Calculated properties

With rMS-RPBEl, we obtain for Hf2TaS3Te3 (space group Cm, no. 8) (remark: doubtful: it includes the strain energy of another functional's geometry) a formation energy of -0.96 eV per atom.

Calculations on Zr3Ni4Si4 (space group Immm, no. 71) with MACE-MPA-0 (machine-learned potential) yield a formation energy of -0.87 eV per atom.

With r2SCAN, we obtain for Sc6Ru4CuAu (space group I4/mmm, no. 139) a formation energy of -0.66 eV per atom.

With r²SCAN+rVV10, we obtain for ZrCr6Ge6 (space group P6/mmm) (remark: doubtful: it includes the strain energy of another functional's geometry) a formation energy of -0.10 eV per atom.

With r2SCAN, we obtain for Mn3IrRhSe8 (space group Cm, no. 8) (remark: not the ground state) a formation energy of -0.57 eV per atom.

Calculations on ScCuSe2 (space group P3m1, no. 156) with r2SCAN yield a formation energy of -1.29 eV per atom.

With PBEsol, we obtain for ordered Hf0.5Ti0.5NiSi0.5Ge0.5 (space group Cm, no. 8) a formation energy of -0.80 eV per atom.

Calculations on Nb4VGe3 (space group I4/mcm, no. 140) with PET-MAD-S 1.6 (machine-learned potential) yield a formation energy of -0.55 eV per atom.

With PBEsol, we obtain for LiSeAsS (space group Cm, no. 8) a formation energy of -0.62 eV per atom.

Calculations on Mg3Zr4 (space group I4/mmm, no. 139) with r2SCAN yield a formation energy of -0.02 eV per atom.

Calculations on AgCuNiSn (space group Ama2) with HSE06 (remark: doubtful: it includes the strain energy of another functional's geometry) yield a formation energy of -0.02 eV per atom.

Calculations on AgCu (space group P4/nmm, no. 129) with PBEsol yield a formation energy of 0.04 eV per atom.

Calculations on ordered BaPbHf0.5Zr1.5O6 (space group P-4m2, no. 115) with r2SCAN yield a formation energy of -3.14 eV per atom.

With r²SCAN+SOC, we obtain for tantalum phosphide (TaP) (space group I4_1md, no. 109) (remark: doubtful: it includes the strain energy of another functional's geometry) a formation energy of -1.02 eV per atom.

Calculations on Ti2FePtSb2 (space group I-42d) with r²SCAN+rVV10 yield a formation energy of -0.70 eV per atom.

Calculations on a free-standing 2D crystal of Pt3SeS5 (space group Cm, no. 8) (1-layer slab) with r²SCAN+D3(BJ) yield a formation energy of -0.41 eV per atom.

With PET-OMAD-S (machine-learned potential), we obtain for HfZrNb2Si2 (space group I4mm) a formation energy of -0.76 eV per atom.

With SevenNet-l3i5 (machine-learned potential), we obtain for ordered LaIn0.75Ga0.25O3 (space group P-1, no. 2) a formation energy of -2.55 eV per atom.

As measured, Ge3N4 (phase not stated) has a formation enthalpy of -65.3 kJ/mol (298 K). Calculations on alpha-germanium nitride with HSE06 (remark: doubtful: it includes the strain energy of another functional's geometry) yield a formation energy of -0.09 eV per atom.

Calculations on Ti4C3O (space group Pm-3m) with HSE06 (remark: doubtful: it includes the strain energy of another functional's geometry) yield a formation energy of -1.46 eV per atom.

Calculations on AgInTeSe (space group I2_12_12_1, no. 24) with PBEsol yield a formation energy of -0.28 eV per atom.

With HSE06, we obtain for AgCuAl2Se4 (space group I-42m, no. 121) a formation energy of -0.76 eV per atom.

With PET-OMat-S (machine-learned potential), we obtain for CdSnBeSe3 (space group P2_1/m, no. 11) a formation energy of -0.47 eV per atom.

With rev-vdW-DF2, we obtain for Ba8Mg (space group I4/mmm, no. 139) (remark: doubtful: it includes the strain energy of another functional's geometry) a formation energy of 0.02 eV per atom.